Computed values

1. two-atom system of uncharged Tc and Ta in free space, lowest-energy electronic solution found, vs. two non-interacting atoms: scalar-relativistic Hartree-Fock (remark: not checked against measurements) pair interaction energy at an interatomic distance of 0.35 Å 10480.6 eV, pair interaction energy at an interatomic distance of 0.4 Å 7172.6 eV, pair interaction energy at an interatomic distance of 0.45 Å 5009.9 eV, pair interaction energy at an interatomic distance of 0.5 Å 3515.9 eV, pair interaction energy at an interatomic distance of 0.6 Å 1855.9 eV, pair interaction energy at an interatomic distance of 0.7 Å 1055.4 eV
2. two-atom system of uncharged Be and Ga in free space, lowest-energy electronic solution found, vs. two non-interacting atoms: scalar-relativistic ωB97M-V (remark: not checked against measurements) pair interaction energy at an interatomic distance of 0.1 Å 8755.0 eV, pair interaction energy at an interatomic distance of 0.125 Å 6091.3 eV, pair interaction energy at an interatomic distance of 0.15 Å 4422.5 eV, pair interaction energy at an interatomic distance of 0.2 Å 2517.2 eV, pair interaction energy at an interatomic distance of 0.25 Å 1548.7 eV, pair interaction energy at an interatomic distance of 0.3 Å 1019.1 eV
3. two-atom system of uncharged Si and Se in free space, lowest-energy electronic solution found, vs. two non-interacting atoms: scalar-relativistic Hartree-Fock (remark: not checked against measurements) pair interaction energy at an interatomic distance of 0.5 Å 974.5 eV, pair interaction energy at an interatomic distance of 0.6 Å 555.1 eV, pair interaction energy at an interatomic distance of 0.7 Å 320.2 eV, pair interaction energy at an interatomic distance of 0.8 Å 195.8 eV, pair interaction energy at an interatomic distance of 0.9 Å 126.3 eV, pair interaction energy at an interatomic distance of 1 Å 84.13 eV
4. two-atom system of uncharged K and Tc in free space, lowest-energy electronic solution found, vs. two non-interacting atoms: scalar-relativistic CCSD(T) (remark: not checked against measurements) pair interaction energy at an interatomic distance of 1.3 Å 34.87 eV, pair interaction energy at an interatomic distance of 1.4 Å 23.38 eV, pair interaction energy at an interatomic distance of 1.5 Å 15.49 eV, pair interaction energy at an interatomic distance of 1.6 Å 10.20 eV, pair interaction energy at an interatomic distance of 1.8 Å 4.639 eV, pair interaction energy at an interatomic distance of 2 Å 2.490 eV
5. two-atom system of uncharged W and Bi in free space, lowest-energy electronic solution found, vs. two non-interacting atoms: scalar-relativistic r2SCAN (remark: not checked against measurements; lacks spin-orbit coupling, which matters here) pair interaction energy at an interatomic distance of 1.2 Å 153.0 eV, pair interaction energy at an interatomic distance of 1.3 Å 102.0 eV, pair interaction energy at an interatomic distance of 1.4 Å 67.86 eV, pair interaction energy at an interatomic distance of 1.5 Å 45.43 eV, pair interaction energy at an interatomic distance of 1.6 Å 29.72 eV, pair interaction energy at an interatomic distance of 1.8 Å 11.37 eV
6. an isolated pair of neutral Na and Re atoms, lowest electronic state found, relative to the separate atoms: scalar-relativistic MP2 (remark: not checked against measurements; lacks spin-orbit coupling, which matters here) pair interaction energy at an interatomic distance of 1.5 Å 13.17 eV, pair interaction energy at an interatomic distance of 1.6 Å 9.429 eV, pair interaction energy at an interatomic distance of 1.8 Å 5.115 eV, pair interaction energy at an interatomic distance of 2 Å 2.892 eV, pair interaction energy at an interatomic distance of 2.6 Å 0.285 eV
7. an isolated pair of neutral Ga and Mo atoms, lowest electronic state found, relative to the separate atoms: scalar-relativistic PBE0 (remark: not checked against measurements) pair interaction energy at an interatomic distance of 0.3 Å 8271.0 eV, pair interaction energy at an interatomic distance of 0.35 Å 5571.2 eV, pair interaction energy at an interatomic distance of 0.4 Å 3852.6 eV, pair interaction energy at an interatomic distance of 0.45 Å 2757.9 eV, pair interaction energy at an interatomic distance of 0.5 Å 2036.3 eV, pair interaction energy at an interatomic distance of 0.6 Å 1080.1 eV
8. two-atom system of uncharged Ni and Lu in free space, lowest-energy electronic solution found, vs. two non-interacting atoms: scalar-relativistic r2SCAN (remark: not checked against measurements) pair interaction energy at an interatomic distance of 0.7 Å 685.7 eV, pair interaction energy at an interatomic distance of 0.8 Å 378.1 eV, pair interaction energy at an interatomic distance of 0.9 Å 215.9 eV, pair interaction energy at an interatomic distance of 1 Å 126.6 eV, pair interaction energy at an interatomic distance of 1.1 Å 74.88 eV, pair interaction energy at an interatomic distance of 1.2 Å 43.81 eV
9. two-atom system of uncharged Sc and In in free space, lowest-energy electronic solution found, vs. two non-interacting atoms: scalar-relativistic r2SCAN (remark: not checked against measurements) pair interaction energy at an interatomic distance of 1.3 Å 46.89 eV, pair interaction energy at an interatomic distance of 1.4 Å 31.94 eV, pair interaction energy at an interatomic distance of 1.5 Å 21.81 eV, pair interaction energy at an interatomic distance of 1.6 Å 14.87 eV, pair interaction energy at an interatomic distance of 1.8 Å 6.590 eV, pair interaction energy at an interatomic distance of 2 Å 2.526 eV
10. two-atom system of uncharged Cu and In in free space, lowest-energy electronic solution found, vs. two non-interacting atoms: scalar-relativistic ωB97M-V (remark: not checked against measurements) pair interaction energy at an interatomic distance of 0.3 Å 8852.5 eV, pair interaction energy at an interatomic distance of 0.35 Å 5942.5 eV, pair interaction energy at an interatomic distance of 0.4 Å 4143.9 eV, pair interaction energy at an interatomic distance of 0.45 Å 2989.5 eV, pair interaction energy at an interatomic distance of 0.5 Å 2138.8 eV, pair interaction energy at an interatomic distance of 0.6 Å 1131.5 eV
11. two-atom system of uncharged Sr and Bi in free space, lowest-energy electronic solution found, vs. two non-interacting atoms: scalar-relativistic CCSD(T) (remark: not checked against measurements; lacks spin-orbit coupling, which matters here) pair interaction energy at an interatomic distance of 1.1 Å 198.6 eV, pair interaction energy at an interatomic distance of 1.2 Å 135.7 eV, pair interaction energy at an interatomic distance of 1.3 Å 94.06 eV, pair interaction energy at an interatomic distance of 1.4 Å 65.69 eV, pair interaction energy at an interatomic distance of 1.5 Å 46.08 eV, pair interaction energy at an interatomic distance of 1.6 Å 32.42 eV
12. two-atom system of uncharged Ti and W in free space, lowest-energy electronic solution found, vs. two non-interacting atoms: scalar-relativistic Hartree-Fock (remark: not checked against measurements) pair interaction energy at an interatomic distance of 0.3 Å 9131.7 eV, pair interaction energy at an interatomic distance of 0.35 Å 6092.0 eV, pair interaction energy at an interatomic distance of 0.4 Å 4160.0 eV, pair interaction energy at an interatomic distance of 0.45 Å 2902.3 eV, pair interaction energy at an interatomic distance of 0.5 Å 2077.9 eV, pair interaction energy at an interatomic distance of 0.6 Å 1136.9 eV
13. two-atom system of uncharged K and Hg in free space, lowest-energy electronic solution found, vs. two non-interacting atoms: scalar-relativistic PBE0 (remark: not checked against measurements) pair interaction energy at an interatomic distance of 2.2 Å 3.034 eV, pair interaction energy at an interatomic distance of 2.4 Å 1.659 eV, pair interaction energy at an interatomic distance of 2.6 Å 0.869 eV, pair interaction energy at an interatomic distance of 2.8 Å 0.417 eV, pair interaction energy at an interatomic distance of 3 Å 0.164 eV, pair interaction energy at an interatomic distance of 3.25 Å 0.005 eV
14. two-atom system of uncharged Y and Te in free space, lowest-energy electronic solution found, vs. two non-interacting atoms: scalar-relativistic LDA (remark: not checked against measurements) pair interaction energy at an interatomic distance of 1.4 Å 52.61 eV, pair interaction energy at an interatomic distance of 1.5 Å 35.82 eV, pair interaction energy at an interatomic distance of 1.6 Å 23.82 eV, pair interaction energy at an interatomic distance of 1.8 Å 8.605 eV, pair interaction energy at an interatomic distance of 2 Å 0.678 eV, pair interaction energy at an interatomic distance of 2.2 Å -3.140 eV
15. two-atom system of uncharged Co and W in free space, lowest-energy electronic solution found, vs. two non-interacting atoms: scalar-relativistic r2SCAN (remark: not checked against measurements) pair interaction energy at an interatomic distance of 0.3 Å 10876.0 eV, pair interaction energy at an interatomic distance of 0.35 Å 7183.3 eV, pair interaction energy at an interatomic distance of 0.4 Å 4842.1 eV, pair interaction energy at an interatomic distance of 0.45 Å 3367.7 eV, pair interaction energy at an interatomic distance of 0.5 Å 2408.6 eV, pair interaction energy at an interatomic distance of 0.6 Å 1290.3 eV
16. an isolated pair of neutral Zr and Hg atoms, lowest electronic state found, relative to the separate atoms: scalar-relativistic PBE0 (remark: not checked against measurements) pair interaction energy at an interatomic distance of 2.4 Å 0.370 eV, pair interaction energy at an interatomic distance of 2.6 Å -0.214 eV, pair interaction energy at an interatomic distance of 2.8 Å -0.414 eV
17. two-atom system of uncharged Cs and Hg in free space, lowest-energy electronic solution found, vs. two non-interacting atoms: scalar-relativistic ωB97M-V (remark: not checked against measurements) pair interaction energy at an interatomic distance of 1.5 Å 48.88 eV, pair interaction energy at an interatomic distance of 1.6 Å 34.10 eV, pair interaction energy at an interatomic distance of 1.8 Å 17.24 eV, pair interaction energy at an interatomic distance of 2 Å 9.162 eV, pair interaction energy at an interatomic distance of 2.2 Å 5.072 eV, pair interaction energy at an interatomic distance of 2.4 Å 2.887 eV
18. two-atom system of uncharged Lu and Bi in free space, lowest-energy electronic solution found, vs. two non-interacting atoms: scalar-relativistic PBE0 (remark: not checked against measurements; lacks spin-orbit coupling, which matters here) pair interaction energy at an interatomic distance of 2 Å 4.221 eV, pair interaction energy at an interatomic distance of 2.2 Å 0.300 eV, pair interaction energy at an interatomic distance of 2.4 Å -1.403 eV, pair interaction energy at an interatomic distance of 2.6 Å -1.911 eV
19. two-atom system of uncharged C and Mg in free space, lowest-energy electronic solution found, vs. two non-interacting atoms: scalar-relativistic MP2 (remark: not checked against measurements) pair interaction energy at an interatomic distance of 1.3 Å 7.950 eV, pair interaction energy at an interatomic distance of 1.4 Å 4.485 eV, pair interaction energy at an interatomic distance of 1.5 Å 2.120 eV, pair interaction energy at an interatomic distance of 1.6 Å 0.557 eV, pair interaction energy at an interatomic distance of 1.8 Å -1.033 eV, pair interaction energy at an interatomic distance of 2 Å -1.489 eV
20. two-atom system of uncharged Ar and Cr in free space, lowest-energy electronic solution found, vs. two non-interacting atoms: scalar-relativistic r2SCAN (remark: not checked against measurements) pair interaction energy at an interatomic distance of 3 Å 0.062 eV
21. two-atom system of uncharged Cr and Tc in free space, lowest-energy electronic solution found, vs. two non-interacting atoms: scalar-relativistic ωB97M-V (remark: not checked against measurements) pair interaction energy at an interatomic distance of 0.25 Å 10537.2 eV, pair interaction energy at an interatomic distance of 0.3 Å 6926.0 eV, pair interaction energy at an interatomic distance of 0.35 Å 4621.7 eV, pair interaction energy at an interatomic distance of 0.4 Å 3220.6 eV, pair interaction energy at an interatomic distance of 0.45 Å 2311.1 eV, pair interaction energy at an interatomic distance of 0.5 Å 1693.1 eV
22. an isolated pair of neutral He and Sb atoms, lowest electronic state found, relative to the separate atoms: scalar-relativistic MP2 (remark: not checked against measurements) pair interaction energy at an interatomic distance of 2.4 Å 0.474 eV, pair interaction energy at an interatomic distance of 2.6 Å 0.263 eV, pair interaction energy at an interatomic distance of 2.8 Å 0.142 eV, pair interaction energy at an interatomic distance of 3 Å 0.075 eV, pair interaction energy at an interatomic distance of 3.25 Å 0.032 eV
23. two-atom system of uncharged I and Pt in free space, lowest-energy electronic solution found, vs. two non-interacting atoms: scalar-relativistic PBE0 (remark: not checked against measurements) pair interaction energy at an interatomic distance of 0.9 Å 529.3 eV, pair interaction energy at an interatomic distance of 1 Å 335.2 eV, pair interaction energy at an interatomic distance of 1.1 Å 213.2 eV
24. two-atom system of uncharged Mg and Lu in free space, lowest-energy electronic solution found, vs. two non-interacting atoms: scalar-relativistic MP2 (remark: not checked against measurements) pair interaction energy at an interatomic distance of 1.2 Å 48.70 eV, pair interaction energy at an interatomic distance of 1.3 Å 33.27 eV, pair interaction energy at an interatomic distance of 1.4 Å 23.12 eV, pair interaction energy at an interatomic distance of 1.5 Å 16.42 eV, pair interaction energy at an interatomic distance of 1.6 Å 11.94 eV, pair interaction energy at an interatomic distance of 1.8 Å 6.672 eV